Within PBEsol, HfWO4 in I4_1md, tetragonal is found to have a density of states within about 0.4 eV of the Fermi level of 0.374 states/eV per atom, a shear modulus (Hill average) of 90.12 GPa, a Young's modulus (Hill average) of 241.8 GPa, an elastic constant C11 of 495.4 GPa, an elastic constant C12 of 70.14 GPa and an elastic constant C13 of 196.0 GPa.
Within PBEsol, Mg replacing Ag (MgAg) (4-fold site) in Ba2PdAg3Bi4 in P-4m2, tetragonal (16.7% Mg substitution) (remark: doubtful) is found to have a density of states within about 0.4 eV of the Fermi level of 0.346 states/eV per atom.